Within r²SCAN with semicore states, an O atom (bonded to 3 In and 1 Ga at 1.98 to 2.23 Å) in amorphous In-Ga-Zn-O (In:Ga:Zn = 1:2:1) (defect-free quenched configuration #4) (remark: such values missed their lab check; a learned potential made the glass) is found to have a quadrupole coupling C_Q of ¹⁷O of 1.69 MHz.
Within HSE06 on r²SCAN geometries, an O atom (bonded to 1 Ga and 3 Zn; 3.43 Å from the defect) at an O vacancy holding one H (charge -1; as H on metal; the missing O was bonded to 3 In and 1 Ga; nearest metals Ga at 1.5 Å, Zn at 1.9 Å, Ga at 2.2 Å, Zn at 3.2 Å and Ga at 3.3 Å) in InGaZnO<sub>4</sub> in the amorphous state (remark: such values missed their lab check; a learned potential made the glass; metals trap two of the electrons, and in HSE06 such forms are almost never as stable as charge +1) is found to have a quadrupole coupling C_Q of ¹⁷O of -2.51 MHz.
An O atom (bonded to 4 Zn at 1.98 to 2.08 Å) in amorphous oxide of Ga and Zn in the atomic ratio 1:5 (defect-free quenched configuration #2) was studied in r2SCAN meta-GGA (remark: such values missed their lab check; a learned potential made the glass), where its quadrupole coupling C_Q of ¹⁷O equals -2.90 MHz and its field-gradient asymmetry η equals 0.78.
An O atom (bonded to 3 In; 2.99 Å from the defect) at interstitial H (charge -1; as a hydroxyl; nearest metals In at 2.4 Å, In at 2.7 Å, In at 2.7 Å, In at 2.7 Å and In at 2.8 Å) in amorphous In-Zn oxide (In:Zn = 5:1) was studied in HSE06 on r²SCAN geometries (remark: such values missed their lab check; a learned potential made the glass; it may ionize in a larger cell; metals trap two of the electrons, and in HSE06 such forms are almost never as stable as charge +1), where its quadrupole coupling C_Q of ¹⁷O equals 5.46 MHz.
Within LAK on r²SCAN geometries, an O atom (bonded to 2 In and 1 Ga at 1.89 to 2.10 Å) in amorphous oxide of In and Ga in the atomic ratio 1:1 (defect-free quenched configuration #2) (remark: such values missed their lab check; a learned potential made the glass) is found to have a quadrupole coupling C_Q of ¹⁷O of 3.79 MHz.
An O atom (bonded to 2 In and 2 Zn at 1.89 to 2.26 Å) in amorphous oxide of In and Zn in the atomic ratio 1:3 (defect-free quenched configuration #3) was studied in HSE06 on r²SCAN geometries (remark: such values missed their lab check; a learned potential made the glass), where its quadrupole coupling C_Q of ¹⁷O equals 2.36 MHz.
Within LAK on r²SCAN geometries, an O atom (bonded to 1 In and 3 Zn; 3.11 Å from the defect) at an O vacancy holding one H (charge +1; as H on metal; the missing O was bonded to 2 In and 2 Zn; nearest metals Zn at 2.0 Å, In at 2.3 Å, Zn at 2.4 Å, In at 2.5 Å and Zn at 2.9 Å) in amorphous In-Ga-Zn-O (In:Ga:Zn = 5:1:6) (remark: such values missed their lab check; a learned potential made the glass) is found to have a quadrupole coupling C_Q of ¹⁷O of 1.88 MHz.
An O atom (neighbours Ga at 1.90 Å (which has 4 O), In at 2.06 Å (4 O), In at 2.14 Å (6 O); 2.94 Å from the defect) at an O vacancy holding one H (charge +1; as H on metal; the missing O was bonded to 1 In, 1 Ga and 1 Zn; nearest metals Ga at 1.8 Å, In at 2.3 Å, Zn at 2.6 Å, Ga at 3.3 Å and Zn at 3.5 Å) in amorphous In-Ga-Zn-O (In:Ga:Zn = 2:1:1) was studied in LAK on r²SCAN geometries (remark: such values missed their lab check; a learned potential made the glass), where its quadrupole coupling C_Q of ¹⁷O equals 4.62 MHz and its field-gradient asymmetry η equals 0.69.